Calculated properties

compound  case  method  remark  result
amorphous In-Ga-Zn-O (In:Ga:Zn = 1:4:1)  O atom (bonded to 3 Ga; 3.44 Å from the defect) at an O vacancy (charge 0; the missing O was bonded to 2 Ga; nearest metals Ga at 1.7 Å, Ga at 1.7 Å, Zn at 2.7 Å, Ga at 2.9 Å and Zn at 3.1 Å)  r2SCAN  not checked against measurements; a learned potential made the glass; with the core hole its sign may differ  initial-state O 1s binding-energy shift (relative to its element's mean in the defect-free film) 0.06 eV; initial-state O 1s binding-energy shift (relative to the same atom without the defect) 0.05 eV
amorphous In-Ga-Zn oxide (In:Ga:Zn = 2:1:3)  O atom (neighbours Ga at 1.82 Å (which has 4 O), Zn at 1.97 Å (4 O), In at 2.19 Å (5 O)), defect-free, quenched sample 4  r2SCAN  not checked against measurements; a learned potential made the glass  initial-state O 1s binding-energy shift (relative to its element's mean in the defect-free film) -0.08 eV
amorphous In-Ga-O with In:Ga = 1:5  O atom (bonded to 1 In and 2 Ga; 2.87 Å from the defect) at an O vacancy (charge +2; the missing O was bonded to 3 Ga; nearest metals Ga at 2.1 Å, Ga at 2.3 Å, Ga at 2.7 Å, Ga at 2.7 Å and Ga at 3.8 Å)  r2SCAN  not checked against measurements; a learned potential made the glass; without the cell's charged background, about 0.2 eV higher per unit of positive charge; with the core hole its sign may differ  initial-state O 1s binding-energy shift (relative to its element's mean in the defect-free film) 0.44 eV; initial-state O 1s binding-energy shift (relative to the same atom without the defect) 0.94 eV
Ga2O3 in the amorphous phase  O atom (bonded to 3 Ga; 2.71 Å from the defect) at interstitial H (charge -1; as H on metal; nearest metals Ga at 1.5 Å, Ga at 2.2 Å, Ga at 2.7 Å, Ga at 2.8 Å and Ga at 2.9 Å)  r2SCAN  not checked against measurements; a learned potential made the glass; usually not the lowest form at this charge; without the cell's charged background, about 0.2 eV higher per unit of positive charge; with the core hole its sign may differ  initial-state O 1s binding-energy shift (relative to its element's mean in the defect-free film) -0.61 eV; initial-state O 1s binding-energy shift (relative to the same atom without the defect) 0.16 eV
amorphous Ga-Zn-O with Ga:Zn = 2:1  O atom (bonded to 1 Ga and 3 Zn; 3.86 Å from the defect) at an O vacancy (charge +2; the missing O was bonded to 3 Ga; nearest metals Ga at 2.5 Å, Ga at 3.3 Å, Zn at 3.3 Å, Zn at 3.4 Å and Ga at 3.5 Å)  r2SCAN  not checked against measurements; a learned potential made the glass; includes a lasting rearrangement of the glass; without the cell's charged background, about 0.2 eV higher per unit of positive charge; with the core hole its sign may differ  initial-state O 1s binding-energy shift (relative to its element's mean in the defect-free film) 0.52 eV; initial-state O 1s binding-energy shift (relative to the same atom without the defect) 0.18 eV
amorphous In-Ga-Zn oxide (In:Ga:Zn = 4:2:3)  O atom (bonded to 2 In and 1 Ga; to 2 In, 1 Ga and 1 Zn without the defect; 2.71 Å from the defect) at interstitial H (charge -1; as H on metal; nearest metals Zn at 1.6 Å, In at 2.0 Å, Zn at 2.7 Å, Zn at 2.8 Å and Zn at 3.1 Å)  r2SCAN  not checked against measurements; a learned potential made the glass; usually not the lowest form at this charge; includes a lasting rearrangement of the glass; without the cell's charged background, about 0.2 eV higher per unit of positive charge; with the core hole its sign may differ  initial-state O 1s binding-energy shift (relative to its element's mean in the defect-free film) 0.07 eV; initial-state O 1s binding-energy shift (relative to the same atom without the defect) -0.20 eV
amorphous Ga-Zn oxide (Ga:Zn = 1:1)  O atom (bonded to 2 Ga and 1 Zn; 3.07 Å from the defect) at an O vacancy holding one H (charge +1; as H on metal; the missing O was bonded to 2 Ga and 1 Zn; nearest metals Ga at 1.8 Å, Zn at 2.0 Å, Ga at 3.1 Å, Ga at 3.5 Å and Zn at 3.6 Å)  r2SCAN  not checked against measurements; a learned potential made the glass; without the cell's charged background, about 0.2 eV higher per unit of positive charge; with the core hole its sign may differ  initial-state O 1s binding-energy shift (relative to its element's mean in the defect-free film) 0.16 eV; initial-state O 1s binding-energy shift (relative to the same atom without the defect) -0.02 eV
amorphous In-Ga-Zn-O (In:Ga:Zn = 2:1:2)  O atom (bonded to 2 In, 1 Ga and 1 Zn; 3.32 Å from the defect) at an O vacancy (charge 0; the missing O was bonded to 3 In and 1 Zn; nearest metals In at 1.7 Å, Zn at 1.8 Å, In at 2.1 Å, In at 2.6 Å and Zn at 3.5 Å)  r2SCAN  not checked against measurements; a learned potential made the glass; with the core hole its sign may differ  initial-state O 1s binding-energy shift (relative to its element's mean in the defect-free film) -0.45 eV; initial-state O 1s binding-energy shift (relative to the same atom without the defect) -0.09 eV